Computed values

r2SCAN+rVV10 predicts that 2H-WS2 (P63/mmc) with Ru on 4.17% of the W sites (7.7×10²⁰ cm⁻³) (bulk layered crystal, periodic array of neutral dopants, at the undoped r2SCAN+rVV10 lattice, second-lowest competing form, site symmetry m) (remark: not checked against measurements) has an energy relative to the preferred form with site symmetry mm2 of 0.33 eV, a mean nearest-neighbor distance of Ru of 2.459 Å, a shortest nearest-neighbor distance of Ru of 2.309 Å, a longest nearest-neighbor distance of Ru of 3.036 Å and a displacement of Ru from the lattice site of 0.28 Å.